Compound & Case & Theory & Remark & Result \\
\hline
gaseous WO2H & name: hydridodioxotungsten & CCSD(T)//ωB97X-D3(BJ) & not checked against measurements & VIE 9.30 eV; adiabatic ionization potential 8.86 eV; EA (vertical) 1.78 eV \\
AlN in the flat-layer P6_3/mmc-type hexagonal structure (planarity imposed), 33.3% of cation sites occupied by Sc & ε$_{xx}$ = ε$_{yy}$ = +3% referred to the wurtzite phase's (0001) plane, one SQS realization, Al$_{32}$Sc$_{16}$N$_{48}$ & DFT-LDA & not checked against measurements & film energy relative to the wurtzite-type film 24.7 meV per formula unit \\